Simulation summary

freestanding (010)-oriented monoclinic Hf0.5Zr0.5O2 (P21/c) thin film with a thickness of 3 cation layers, Hf and Zr in alternate planes, bare
functional: r²SCAN+rVV10
remark: the same calculation in HSE06 missed its lab check; it may have no barrier to the lower form; only metastable; the k-mesh can miss a band edge
E_vac − E_VBM(bulk) on the side with the higher vacuum level: 7.87 eV
E_vac − E_VBM(bulk) on the side with the lower vacuum level: 7.51 eV

unsupported 8-cation-layer (100) slab cleaved from ferroelectric o-ZrO2 (Pca21), polar axis c, bare
functional: r²SCAN+rVV10
remark: the same calculation in HSE06 missed its lab check; the k-mesh can miss a band edge
depth of the bulk valence band maximum below the average of the two surface vacuum levels: 7.79 eV

a free-standing (001) film of 6 cation layers cut from α-PbO2-type (Pbcn) TiO2, indexed on a 4.5 × 5.5 × 4.9 Å cell, bare
functional: one-shot HSE06 on r²SCAN+rVV10 orbitals and geometries
remark: this method missed its lab check; the k-mesh can miss a band edge
depth of the bulk valence band maximum below the average of the two surface vacuum levels: 8.10 eV

freestanding (110)-oriented monoclinic HfO2 (P21/c) thin film with a thickness of 8 cation layers, with 3 × (O replaced by 2 F) on each face per 38 Å² cell
functional: r²SCAN+rVV10
remark: not checked against measurements; the k-mesh can miss a band edge
mean IE of the two faces: 9.98 eV
electron affinity averaged over both surfaces: 5.18 eV
calculated band gap (counting any surface states): 4.80 eV